Computed values

formula, space group, functional, average bond length from Cs to its 6 closest atoms [Å]
FrCs3CuBr3, No. 38, PBEsol, 3.608
Cs2RbTaS2Se2, No. 42, r2SCAN, 3.618
Cs5KS6, Amm2, r2SCAN, 3.542